Calculated properties

According to r2SCAN, As incorporated on the Si sublattice in beta-Si$_3$N$_4$ (charge -1, atom: N with 2 Si at 1.72 Å and 1 As at 1.90 Å, 1.8 Å from the defect) has a ground-state Bader charge of N of -2.01 e and a shift in the QTAIM atomic charge of N from its value in the defect-free crystal of 0.30 e.